Compound & Space group & Theory & Remark & Result \\
\hline
Ti$_{2}$Ru$_{4}$Ga$_{3}$ & P$\bar{3}$m1, trigonal & r2SCAN meta-GGA & - & interband ε2 (3 eV) 31; interband ε2 (5 eV) 11 \\
SrNb$_{2}$O$_{6}$ (strontium metaniobate) & P6$_{3}$/mcm, hexagonal & r2SCAN meta-GGA & - & mean electron effective mass 4.00 electron masses \\
BaCa$_{12}$ & I4/mmm, tetragonal & r2SCAN meta-GGA & - & mean Bader charge (Ba) 1.10 e \\
Sc$_{2}$ZrIr$_{3}$ & P4/mmm, tetragonal & r2SCAN meta-GGA & metallic, and in good metals electrons carry most of the heat & bulk over shear modulus 2.35; longitudinal sound speed 4.76 km/s; transverse sound speed 2.48 km/s; mean sound speed 2.78 km/s; Debye temperature 322 K; minimum lattice thermal conductivity 0.82 W/(m K) \\